Simulation summary

gas-phase reaction [In(SiH3)3]2 → 2 In(SiH3)3 by ωB97M-V//PBE0-D3(BJ) (remark: not checked against measurements) -> Gibbs energy change on reaction at 298 K and 1 bar 16 kJ/mol
aqueous oxidation of the Si-B bond of SiH2(OH)-BH3⁻ (a cluster model of boron-doped silicon) by H2O2 with HF, 3 further explicit waters, etchant at 1 mol/L, its parts already together, one-step oxidation by r2SCAN-D4/SMD//B3LYP-D4 (remark: this method missed its lab check; the change with temperature is unreliable; another of the molecules may react from a side branch more easily; B3LYP-D4 and ωB97M-V disagree, so the saddle may be misplaced) -> per-bond log10 TST rate (rate in s⁻¹) for 1 M preassociated etchant at T = 80 °C 1.5
step HCHO* → HCO* + H* on DMPD-precovered Ru(0001) (1.3 DMPD/nm²), 1.59 nm² cell, dmpd: 2,4-dimethylpentadienyl by optB88-vdW//rev-vdW-DF2 (remark: not checked against measurements; an adsorbed state may be short-lived) -> ΔE_rxn (species adsorbed separately) -0.27 eV
amorphous indium-zinc oxide (1:3 In:Zn), O atom (bonded to 4 Zn; 3.06 Å from the defect) at interstitial H (charge -1; as H on metal; nearest metals Zn at 1.6 Å, Zn at 1.7 Å, Zn at 2.0 Å, Zn at 2.6 Å and Zn at 3.4 Å) by LAK on r2SCAN geometries (remark: such values missed their lab check; a learned potential made the glass; usually not the lowest form at this charge) -> NQCC C_Q for ¹⁷O 2.61 MHz
amorphous phase of In-Ga-Zn-O with 3:2:1 cation stoichiometry, O atom (bonded to 2 In and 1 Ga; 3.84 Å from the defect) at interstitial H (charge -1; as H on metal; nearest metals In at 1.8 Å, In at 1.9 Å, Zn at 3.0 Å, In at 3.2 Å and Ga at 3.2 Å) by LAK on r2SCAN geometries (remark: such values missed their lab check; a learned potential made the glass; usually not the lowest form at this charge; includes a lasting rearrangement of the glass) -> NQCC C_Q for ¹⁷O 2.58 MHz
aqueous-phase reaction SiF3-Si(SiH3)2GeH3 + H2O (Si–Si cleavage, SiGe cluster model), 3 further explicit waters, in pure water, associative path by LC-ωPBE-D3(BJ)/SMD//B3LYP-D4 (remark: this method missed its lab check; the change with temperature is unreliable) -> log10 of the reaction rate per bond in 1/s from the Eyring equation for pure water at 80 °C -2.1, log10 of the reaction rate per bond in 1/s from the Eyring equation for pure water at 160 °C -0.8
dissociation of adsorbed CH2NC(CH3)NCH into adsorbed CHNC(CH3)NCH and H on the Al/Ru-terminated RuAl(110) surface by r2SCAN+rVV10//rev-vdW-DF2 (remark: not checked against measurements; the slab's lower magnetic state isn't used) -> ΔE_rxn (species adsorbed separately) -0.45 eV
bare monoclinic HfO2(001), As atom (bonded to 3 H, and to Hf of the surface) of intact adsorbed AsH3, coverage 0.95 per nm² by r2SCAN ΔSCF on r2SCAN+rVV10 geometries (remark: its lab check passed, but had no case like this; the surface is metastable, as it has a lower form; its calibration, in a metal, may not carry over) -> As 3d5/2 core-level binding energy (CLBE, from the surface's pre-adsorption vacuum level, aligned to one measured peak) 48.78 eV
Ir(111) (clean surface), C atom (bonded to 2 H and 2 C; one of 5 alike) of intact adsorbed (1,5-cyclooctadiene)(ethylcyclopentadienyl)iridium, coverage 0.63 per nm² by PBEsol ΔSCF on r2SCAN+rVV10 geometries (remark: not checked against measurements; partly dissociated, with a bond stretched by over 18%) -> core-level C 1s binding-energy shift (relative to C bonded to 2 H and 2 C in gaseous Ir(EtCp)(cod), a mean over 5 such atoms, after adding the adsorbate-free surface's work function) -0.31 eV
amorphous phase of In-Ga-Zn-O with 4:1:1 cation stoichiometry, O atom (bonded to 1 In and 3 Ga at 1.91 to 2.16 Å), defect-free, quenched sample 7 by LAK on r2SCAN geometries (remark: such values missed their lab check; a learned potential made the glass) -> NQCC C_Q for ¹⁷O -2.99 MHz
P on Si's site with added H near the interface of SiO2 on Si(001), 7.8 Å into the Si from interface 1 by r²SCAN (remark: one site in one model; the passivant doesn't stay bonded at the defect; not checked against measurements) -> energy released on trapping interstitial hydrogen from 7.1 Å inside the silicon (positive if bound, Fermi energy at the silicon valence band top) -0.37 eV, BE vs. interstitial H at depth 7.1 Å in Si (EF at Si midgap, positive = bound) 0.29 eV, hydrogen binding energy relative to its interstitial position 7.1 Å into the silicon (Fermi energy at the conduction-band minimum of Si, positive if favourable) 0.68 eV
H-terminated Si(001)-(2×1), band of the rock of SiH2 bonded to two Si (one mode per cell) at the reacting site before the step H* + H* → H2(g) (with both atoms from the first of two neighbouring top atoms that aren't dimerised (SiH-H and SiH-H); each site atom also has an outer H), 2.4 nm² cell by PBEsol (remark: not checked against measurements; less sure, as it couples to atoms that were held) -> infrared intensity per cell for polarization perpendicular to the surface 0.0 km/mol
bare C54-TiSi2(001), surface Si atom (bonded to Si and 4 Ti, and to C of the adsorbate; 0.1 Å above the adsorbate-free surface's top heavy atom) beside intact adsorbed RuCp2, coverage 0.64 per nm² by PBEsol ΔSCF on r2SCAN+rVV10 geometries (remark: its lab check passed, but had no case like this; the thin slab distorts; the surface is metastable, as it has a lower form; partly dissociated, with a bond stretched by over 18%; a bond of the surface opens) -> Si 2p3/2 core-level binding energy (CLBE, Fermi-level reference, aligned to one measured peak) 99.45 eV, ΔBE(Si 2p3/2) vs. the substrate peak 0.29 eV
amorphous In-Ga-Zn oxide (In:Ga:Zn = 2:3:1), O atom (bonded to 1 In and 2 Ga; 2.60 Å from the defect) at an O vacancy (charge +2; the missing O was bonded to 3 In and 1 Ga; nearest metals In at 2.4 Å, In at 2.4 Å, In at 2.5 Å, Ga at 2.6 Å and Ga at 2.6 Å) by r²SCAN (remark: such values missed their lab check; a learned potential made the glass; includes a lasting rearrangement of the glass) -> NQCC C_Q for ¹⁷O 5.60 MHz, EFG asymmetry parameter η 0.17
a shorted capacitor of tetragonal (P4mm) PbTiO3 (001) on SrO-ended SrRuO3(001) and under Pt(001), 17 cation planes thick, ending in TiO2, cubic perovskite SrRuO3 and fcc Pt strained to fit the film, abrupt single-domain model, polarized away from the top interface, at the interface that the polarization points away from by r2SCAN+rVV10 (remark: not checked against measurements) -> interlayer spacing between the last cation layer of the film and the first electrode layer 2.31 Å, first-layer buckling of the electrode 0.00 Å, Bader charge summed over the near half of the electrode, per interface area 1.22 e/nm², average net Bader charge of the outermost O in the film -1.10 e, height of the film's outermost O atom relative to its last cation plane 0.22 Å
a-In-Sn-Zn-O (In:Sn:Zn = 1:1:1) containing an H_i defect, mean over sites by DD-PBE0 (remark: a learned potential made the glass; not checked against measurements; only 5 of 18 sites gave a value; a larger cell would probably lower r2SCAN's barrier at some sites) -> Ea,min of the single hop from H on metal to hydroxyl, q = -1 0.63 eV